[transition-state theory on optB88-vdW//r2SCAN+rVV10] a-Al₂O₃ with an OH site density of 7.2 sites/nm², reaction OH* + CF3C2H4SH → C3H4F3S* + H2O, 1.11 nm² slab cell, gas phase at 10 Pa (remark: r2SCAN+rVV10 missed its lab check on sticking probabilities; a lower path may exist; one patch of a glass that a learned potential made; the slab has a lower form): log10 of the site-normalised net rate (s⁻¹) at 150 °C, parallel reactions not considered = -2.0, log10 of the site-normalised net rate (s⁻¹) at 250 °C, parallel reactions not considered = -2.0, log10 of the site-normalised net rate (s⁻¹) at 350 °C, parallel reactions not considered = -1.9, log10 of the site-normalised net rate (s⁻¹) at 450 °C, parallel reactions not considered = -1.9
[transition-state theory on rev-vdW-DF2//r2SCAN+rVV10] amorphous SiO₂ with a methylated surface, used as a model of SiOCH, having 2.8 Si-CH₃ and 1.4 OH per square nanometer, reaction O-H* + Ru(EtCp)(dmpd) → O-Ru(dmpd)* + EtCpH (Ru(EtCp)(dmpd) = (2,4-dimethylpentadienyl)(ethylcyclopentadienyl)ruthenium), 1.45 nm² slab cell, gas phase at 10 Pa (remark: this method missed its lab check on sticking probabilities; one patch of a glass that a learned potential made; the product can fall back, so it assumes a further step that takes 1 s; the slab may have a lower form; with estimated vibrations): log10 of the site-normalised net rate (s⁻¹) at 150 °C, parallel reactions not considered = -18.1, log10 of the site-normalised net rate (s⁻¹) at 250 °C, parallel reactions not considered = -17.0, log10 of the site-normalised net rate (s⁻¹) at 350 °C, parallel reactions not considered = -14.4, log10 of the site-normalised net rate (s⁻¹) at 450 °C, parallel reactions not considered = -12.4
[transition-state theory on r2SCAN+rVV10] amorphous HfO2 with 6.7 OH per nm², reaction O-H* + Hf(NMe2)4 → O-Hf(NMe2)3* + HNMe2 (Hf(NMe2)4 = tetrakis(dimethylamido)hafnium) at a full inhibitor layer of hexanethiol (bound by HexSH + OH* → C6H13S* + H2O; 4.2 per nm²), 1.19 nm² cell, gas at 10 Pa (remark: not checked against measurements; a higher saddle may lie on the way; from a constrained structure, not a true saddle; one patch of a glass that a learned potential made; the top may be a constrained point on the way into the layer; with estimated vibrations): log10 of the site-normalised net rate (s⁻¹) at 150 °C, parallel reactions not considered = -33.0, log10 of the site-normalised net rate (s⁻¹) at 250 °C, parallel reactions not considered = -28.3, log10 of the site-normalised net rate (s⁻¹) at 350 °C, parallel reactions not considered = -25.0
[transition-state theory on r2SCAN+rVV10] bare TiN(100), reaction Mo(cht)(CO)3 → C10H7MoO3* + H* (by C-H scission, on the surface's metal atoms; Mo(cht)(CO)3 = tricarbonyl(cycloheptatriene)molybdenum) at a full inhibitor layer of acetic acid (bound by AcOH → C2H3O2* + ½ H2; 5.6 per nm²), 1.78 nm² cell, gas at 10 Pa (remark: not checked against measurements; from a constrained structure, not a true saddle; the final products' energy is unknown; with estimated vibrations): log10 of the site-normalised net rate (s⁻¹) at 150 °C, parallel reactions not considered = -43.5, log10 of the site-normalised net rate (s⁻¹) at 250 °C, parallel reactions not considered = -35.8, log10 of the site-normalised net rate (s⁻¹) at 350 °C, parallel reactions not considered = -30.6